Q: What does HSE06 ΔSCF on r2SCAN geometries give for the P(O) defect in InGaZnO4 (indium gallium zinc oxide) (space group P2/m) (Ga and Zn ordered in rows, charge -1, on the O site with 1 Zn at 1.98 Å and 3 In at 2.15 to 2.17 Å, atom: In with 5 O at 2.09 to 2.32 Å and 1 P at 2.39 Å, 2.4 Å from the defect) (remark: such values missed their lab check, which had only other elements)?
A: The ΔEB(In 3d) relative to the same site in the perfect lattice is -0.65 eV and the In 3d XPS chemical shift vs. the mean of all indium sites in the defect-free crystal is -0.62 eV.